| compound | system | method | remark | initial-state ΔBE(O 1s) vs. the O mean in the defect-free film [eV] | initial-state ΔBE(O 1s) vs. the same atom without the defect [eV] |
|---|---|---|---|---|---|
| glassy InGaZnO4 | O atom (bonded to 2 In, 1 Ga and 1 Zn; 3.27 Å from the defect) at an O vacancy holding one H (charge +1; as H on metal; the missing O was bonded to 3 In and 1 Zn; nearest metals In at 2.1 Å, In at 2.3 Å, In at 2.4 Å, Zn at 2.4 Å and Zn at 3.0 Å) | r2SCAN meta-GGA | not checked against measurements; a learned potential made the glass; without the cell's charged background, about 0.2 eV higher per unit of positive charge; with the core hole its sign may differ | 0.35 | 0.12 |